DFT results

r2SCAN+U run on Fe2AcSr3O8 (Amm2) finished: one-dimensional rms displacement of Sr atoms at 298 K = 0.077 Å, one-dimensional rms displacement of Fe atoms at 298 K = 0.062 Å, one-dimensional rms displacement of Ac atoms at 298 K = 0.069 Å, one-dimensional rms displacement of O atoms at 298 K = 0.087 Å
r²SCAN run on Ba5SrPt4 (C2/m) finished: EFG tensor eigenvalue Vzz for Sr = 0.19 ×10²¹ V/m², asymmetry parameter η of the Sr EFG tensor = 0.78, size of the Sr NMR quadrupolar coupling CQ = 1.37 MHz, highest ν_NQR(Sr) = 0.217 MHz